DFT results

LDA predicts that SnPt4Se10 (P-3m1) has a density of states within about 0.4 eV of the Fermi level of 0.243 states/eV per atom. PBEsol gives Au2CuSn4 (C2/m) a volume of 22.1 Å³ per atom.